{"compound": "Ti solute in the Σ19 (331)/[1-10] symmetrical tilt grain boundary of fcc Cu", "system": "substituting on the most compressed Cu site, one solute atom per 1.11 nm²", "method": "r2SCAN meta-GGA", "remark": "this method missed its lab check", "solute segregation energy, referenced to a substitutional site in bulk Cu (negative values favour segregation) [eV]": 0.12}